formula  space group  case  theory  remark  electron affinity (EA) [eV]
cesium potassium sulfide CsKS  P4/nmm, #129  (100)-oriented surface, 12.6 Å film  PBEsol  -  1.22
Th₂N₂Se (112̄0)  P3̄m1, #164  4.0 Å film  mBEEF  -  2.51
Ga₄BAs₄Sb (112̄0)  R3m, #160  5.9 Å film  HSE06  -  4.34
Cs3Cl2Br  P-3m1  (10-10) surface, 8.6 Å film  PBEsol+D3(BJ)  -  1.68
potassium gadolinium palladium oxide KGdPdO₃  C2/m, #12  (100)-oriented surface, 12.5 Å film  r2SCAN  -  2.42
palladium selenite  -  neutral V_Se center in a sheet, 40-atom cell  PBEsol  doubtful  5.07
potassium lanthanum rhenium nitride K₂LaReN₄  I4̄, #82  (100)-oriented surface, 9.1 Å film  r²SCAN+SOC  -  2.54
intermetallic ScNbPt₂Sn₂ (100)  Pmn2₁, #31  4.4 Å film  r2SCAN  -  4.12